First-principles data

Compound  Case  Functional  Remark  Indium-115 isotropic HFC constant [MHz]  Axial hyperfine parameter b for indium-115 (with A∥ = a + 2b) [MHz]
ZB InP  H interstitial, charge 0, spin 1/2, about C3v symmetry, nucleus: In with 4 P at 2.54 to 2.57 Å and 1 H at 2.77 Å, 4.22 Å from the atom with the most spin, mean of 3 alike  r2SCAN on HSE06 geometries  this charge is never the stable one; the isotropic part lacks core polarization; in a test radical the isotropic part was over 25% off the all-electron value  217  6.08